Calculated properties

gaseous FeBr2(CO)4, name: dibromotetracarbonyliron; G0W0@ωB97X-D3(BJ)//ωB97X-D3(BJ) (remark: not checked against measurements); BE of occupied level 13 (levels counted from the highest, degeneracies grouped) 20.7 eV; BE of occupied level 14 (levels counted from the highest, degeneracies grouped) 23.1 eV; BE of occupied level 15 (levels counted from the highest, degeneracies grouped) 36.5 eV
In-site Hf near the a-HfO₂/a-In₃GaZn₂O₈ interface, 3.1 Å into the amorphous In3GaZn2O8 from interface 1, at a site bonded to 5 O, Fermi level at the VBM of amorphous In3GaZn2O8, against hcp Hf and tetragonal In; r²SCAN (remark: one site in one model; not checked against measurements); formation energy (q = +1) -6.37 eV
monoclinic hafnium oxide (P2₁/c), (Lu(Hf) + S(O)) complex, charge 0, spin 1/2, on the O site with 3 Hf at a mean 2.08 Å, about C1 symmetry, nucleus: O with 3 Hf at 2.08 to 2.15 Å, 2.57 Å from the atom with the most spin; PBEsol on HSE06 geometries (remark: this charge is never the stable one); isotropic hyperfine parameter a for ¹⁷O -5.55 MHz; uniaxial hyperfine constant b of the oxygen-17 nucleus (A∥ = a + 2b) -5.98 MHz; ¹⁷O quadrupolar coupling constant C_Q -1.13 MHz; site spin magnetisation (Voronoi-cell integration) 0.038 electrons
bare Cu(100) surface, ordered monolayer of the sulfonic acid C4H10O3S (R-SO3H → RSO3* + ½ H2, R = butyl), molecules packed at 3.94 per nm², 1 to a cell; rev-vdW-DF2 (remark: this kind of calculation missed its lab check); ML thickness (top atom of uncoated substrate to top atom of film, leaving out H) 6.6 Å
hafnium carbide (Fm-3m), vacancy-assisted nickel migration, Hf-site substitutional–vacancy pair, vacancy also on the Hf site; r²SCAN; Q_B(Ni, TS) from Bader charge analysis 0.34 e; Ni magnetic moment at the saddle point 0 μB; relaxation volume at the saddle point 1.4 Å3; d_min(Ni-C) at the TS 1.86 Å
CH₃CH₂OH* → CH₃CHOH* + H* on Mo(110) precovered with 3.6 PF₃/nm², supercell area of 1.12 nm²; rev-vdW-DF2 (remark: this method missed its lab check on clean surfaces' barriers); transition-state energy relative to the adsorbed reactant 0.76 eV; reverse activation barrier from the separately adsorbed products 1.12 eV; ΔE_a,app (covered − clean), with gas-phase reference states -0.24 eV
the reaction CCOH* → CCO* + H* on Al/Ru-terminated RuAl(110); r2SCAN+rVV10//rev-vdW-DF2 (remark: not checked against measurements; the slab's lower magnetic state isn't used); ΔE_rxn (species adsorbed separately) -0.80 eV
α-cristobalite SiO₂(101) surface with 4.9 single silanol groups per nm², band of the antisymmetric C-H stretch of CH3 bonded to In (4 modes per cell) at the reacting site after the step O-SiMe3* + InMe3 → O-InMe2* + SiMe4 (earlier: SiMe3(NMe2) binds at O-H and loses NMe2 as HNMe2), 1.6 nm² surface cell; r2SCAN+rVV10 (remark: not checked against measurements; the product may have lower forms); infrared intensity per cell for polarization perpendicular to the surface 13 km/mol
EtSH adsorbed on bare tetragonal SrTiO3(001), TiO2-ended, molecularly adsorbed at 0.83 per nm²; ωB97M-V//r2SCAN+rVV10 (remark: not checked against measurements; the real surface's reconstruction is left out); ΔE_ads (negative means binding) -1.07 eV
B4 zinc oxide, Ce(Zn), +2 charge state, excluding phonon scattering by free carriers, isotropic average; HSE06 (partly with r2SCAN force constants) + T-matrix and Boltzmann transport (remark: the same calculation in r2SCAN missed its lab check on dopants that give free carriers; the defect's scattering is probably a little low); critical defect concentration for a 10% drop in κ_L at room temperature 4e+18 cm⁻³; critical defect concentration for a 50% drop in κ_L at room temperature 7.5e+19 cm⁻³
perovskite SrZrO₃ with 1 Zr replaced by Al and 1 O by F in a supercell of 8 formula units, lowest-energy configuration found, zero stress, space group P1, pseudocubic axes a ≤ b ≤ c, single-domain response at 0 K and constant strain; LDA (remark: the same calculation in r2SCAN+rVV10 missed its lab check; the cell is polar, so this may be a frozen ferroelectric's response); mean static dielectric constant ε_0 31.9; a-axis static dielectric constant 30.2; static dielectric constant along b 29.8; static relative permittivity along the c axis 35.5
IrAl(001)/KNbO₃(001)/IrAl(001) capacitor (P4mm film, Ir-terminated electrodes) under short-circuit boundary conditions, thickness 16 cation planes, NbO₂ at the lower interface and KO at the upper, CsCl-type IrAl electrodes at the film's in-plane lattice constant, abrupt interfaces, one domain, P↑ pointing at the top interface; LDA on r2SCAN+rVV10 geometries (remark: not checked against measurements; the electrode is strained by up to 6.1%; sensitive to the k-mesh; carriers spilled into the film in r2SCAN+rVV10, so barriers and fields reflect a pinned band edge, not the interface); normal component of the electric field within the film (negative if directed against the polarisation) -1.2 MV/cm
reaction Ir(EtCp)(chd)(g) + 39/4 O2(g) → Ir(s) + C6H6(g) + 7 CO2(g) + 11/2 H2O(g), chd: 1,3-cyclohexadiene; optB88-vdW//rev-vdW-DF2 (remark: this method missed its lab check, putting depositions too far uphill); electronic reaction energy ΔE_r -41.32 eV; thermodynamic driving force as ΔG of reaction at 200 °C, each gas at 1 bar -42.90 eV; thermodynamic driving force as ΔG of reaction at 300 °C, each gas at 1 bar -43.26 eV; thermodynamic driving force as ΔG of reaction at 400 °C, each gas at 1 bar -43.64 eV
(2×1)-reconstructed Ge(100) surface with each dimer capped by one OH and one H and all OH on the same side of the row, band of the O-H stretch of weakly hydrogen-bonded OH bonded to Ge and Hf (one mode per cell) at the reacting site after the step O-H* + HfCl4 → O-HfCl3* + HCl, 1.3 nm² surface cell; PBEsol (remark: the product may have lower forms); harmonic normal-mode frequency 3463 cm-1
bixbyite In2O3 (Ia-3), N on O's site next to a vacancy of In, charge +1, spin 1/2, on the In site with 6 O at a mean 2.19 Å, about C1 symmetry, nucleus: O with 1 N at 1.36 Å and 2 In at 2.30 to 2.33 Å, 1.36 Å from the atom with the most spin, mean of 2 alike; DD-PBE0 on HSE06 geometries (remark: this charge is never the stable one); isotropic hyperfine parameter a for ¹⁷O -13.3 MHz; uniaxial hyperfine constant b of the oxygen-17 nucleus (A∥ = a + 2b) -21.6 MHz; ¹⁷O quadrupolar coupling constant C_Q -11.1 MHz; site spin magnetisation (Voronoi-cell integration) 0.118 electrons
divanadium nitride (P-31m), interstitial platinum diffusion; PBEsol on r2SCAN geometries (remark: not checked against measurements); activation energy for migration within the (001) plane 2.51 eV; 3D migration barrier 3.24 eV; solution energy at the highest saddle point, relative to bulk Pt 7.40 eV